DFT results

HSE06 predicts that a Be substitutional on Dy in bixbyite Dy₂O₃ (8a site, CN = 6 (O), d_avg = 2.28 Å) (remark: this charge state isn't settled) has a distance from the Be atom to its nearest neighbour, O (charge +3) of 1.62 Å, a displacement of the Be atom from the lattice site (charge +3) of 0.90 Å, a distance from the Be atom to its nearest neighbour, O (charge +1) of 1.70 Å, a displacement of the Be atom from the lattice site (charge +1) of 0.70 Å, a distance from the Be atom to its nearest neighbour, O (charge -1) of 1.59 Å and a displacement of the Be atom from the lattice site (charge -1) of 1.02 Å.